Crystal & System & Method & Remark & ¹⁷O QCC (C_Q) [MHz] \\
\hline
reduced-density amorphous InGaZnO$_{4}$ (ρ = 5.53 g cm⁻³) & O atom (bonded to 1 In and 2 Ga at 1.83 to 2.14 Å), pristine structure from quench run 5 & r²SCAN with semicore states & such values missed their lab check; a learned potential made the glass & 5.32 \\